Calculated properties

Formula  Space group  System  Theory  Remark  Static k value
LiVTe$_2$  No. 194  -  DFT-PBEsol  doubtful  24.8
SrPb$_3$S$_4$  No. 166  -0.5% [1$\bar{1}$00] uniaxial strain  DFT-PBEsol  doubtful  58.3